Simulation summary

| Crystal | System | Theory | Cu 2p3/2 BE (vs. E_F, one-point calibration to experiment) [eV] | Cu 2p3/2 BE shift from the substrate signal [eV] |
|---|---|---|---|---|
| bare Cu(111) | surface Cu atom (bonded to 9 Cu, and to O of the adsorbate; 0.1 Å above the adsorbate-free surface's top heavy atom) beside intact adsorbed MeCHO, coverage 1.14 per nm² | PBEsol ΔSCF on r2SCAN+rVV10 geometries | 932.45 | -0.36 |